Computed values

CdZnO2 (P3m1) / DFT-PBE (remark: doubtful: the gap is so narrow that the bands may be crossed or inverted) / calculated smallest direct gap: 0.030 eV